With WC, we obtain for ordered Sr0.25Ca0.75O [No. 221] a calculated bandgap energy of 3.3 eV. Calculations on Li2MgI4 [No. 65] with evGW0@PBEsol yield a calculated bandgap energy of 5.1 eV. With HSE06, we obtain for HfZrGa2 [P21/c] a calculated bandgap energy of 0.0 eV. With r2SCAN, we obtain for MgCdZn2O4 [No. 160] (+2% [0001] uniaxial strain, lateral dimensions fixed) a calculated bandgap energy of 0.8 eV. Calculations on YScO3 [Pmn21] with TPSS yield a calculated bandgap energy of 2.3 eV. In experiments on YScO3 (phase not stated), the band gap is 5.8 eV (film, co-sputtered on Ge). With HSE06, we obtain for manganese(III) sulfide [No. 167] (-1.5% biaxial strain in (0001), no Poisson relaxation) a calculated bandgap energy of 0.0 eV. Calculations on PbHgSe2 [No. 38] with HSE06 yield a calculated bandgap energy of 0.0 eV. Calculations on ScZrFeGe2 [No. 12] with HSE06 yield a calculated bandgap energy of 0.0 eV. Calculations on CuGa2PS2 [I-4m2] (+4.5% uniaxial strain along [001]) with sX-LDA yield a calculated bandgap energy of 1.6 eV. With PBEsol, we obtain for Co4Zn3Sn [No. 139] (cell parameters taken from Rh4Zn3Sn) a calculated bandgap energy of 0.0 eV. With HSE06, we obtain for TlRbLi2TeSe [Pm] a calculated bandgap energy of 2.0 eV. With HSE06, we obtain for lead titanate [No. 167] a calculated bandgap energy of 2.7 eV. With r2SCAN, we obtain for ilmenite nickel titanate a calculated bandgap energy of 2.1 eV. With PBEsol+DMFT, we obtain for HRhS2 [No. 31] ((010)-plane biaxial strain: -1.6%) a calculated bandgap energy of 0.7 eV. With HISS, we obtain for CaRuPb2O6 [No. 148] (R-3-type order, 50% pairs of dissimilar atoms) (remark: doubtful) a calculated bandgap energy of 0.2 eV. With HSE06, we obtain for CuAg5As2S8 [No. 5] (pressurized to 0.5 GPa) a calculated bandgap energy of 1.6 eV.